Calculated properties

An Al_Sn center (site 1 of 2) in intermetallic CaRu4Sn6 [I-42m] (on 1 of 18 sublattice sites) was studied in r2SCAN, where its DOS within ~0.4 eV of E_F equals 0.711 states/eV per atom.
Within r2SCAN, a S_i^{0} center in ZnCd7S7Te [R3m] (48 atoms/cell) (remark: doubtful: the cell, or its vacuum, may be too small for this result) is found to have a largest atomic shift in the host crystal of 1.595 Å.
Within PBEsol, NbAsSe [Immm] is found to have a DOS within ~0.4 eV of E_F of 0.668 states/eV per atom.
Within HSE06, La3Cu2Zn7 [C2/m] is found to have a calculated electronic band gap of 0.00 eV.